Within r2SCAN on HSE06 geometries, Zr on Al's site in wurtzite AlN (P63mc) (charge 0, spin 1/2, about Cs symmetry, nucleus: Al with 4 N at 1.87 to 1.92 Å, 2.95 Å from the atom with the most spin, mean of 2 alike) is found to have a quadrupole coupling eQVzz/h of ²⁷Al of -3.96 MHz and a net spin on the atom (in its Voronoi cell) of 0.018 electrons.
Within HSE06, Zr_Al–F_O in α-Al2O3 (charge -1, spin 1/2, about C1 symmetry, nucleus: Al with 5 O at 1.89 to 2.05 Å, 3.06 Å from the atom with the most spin) is found to have a quadrupole coupling eQVzz/h of ²⁷Al of -10.4 MHz, a field-gradient asymmetry η of 0.24, a net spin on the atom (in its Voronoi cell) of 0.015 electrons, a net s spin on the atom (in its PAW sphere) of -0.004 electrons, a net p spin on the atom (in its PAW sphere) of -0.001 electrons and a net d spin on the atom (in its PAW sphere) of 0.001 electrons.